Within DFT (r2SCAN), SrPd2SiP (I4mm, no. 107) is found to have an absorption of a small sphere in water (400 to 700 nm) of 22 μm²/μm³ and an absorption of a small sphere in water (700 to 1350 nm) of 7.5 μm²/μm³. Sc12Pt6Bi (Im-3, no. 204) was studied in DFT (r2SCAN), where its absorption of a small sphere in water (400 to 700 nm) equals 17 μm²/μm³ and its absorption of a small sphere in water (700 to 1350 nm) equals 4.7 μm²/μm³. IrCuIn4 (P4/mmm) was studied in DFT (r2SCAN), where its absorption of a small sphere in water (400 to 700 nm) equals 19 μm²/μm³ and its absorption of a small sphere in water (700 to 1350 nm) equals 3.7 μm²/μm³. NbRh4Ga5 (P4/mmm, no. 123) was studied in DFT (r2SCAN), where its absorption of a small sphere in water (400 to 700 nm) equals 16 μm²/μm³ and its absorption of a small sphere in water (700 to 1350 nm) equals 5.3 μm²/μm³.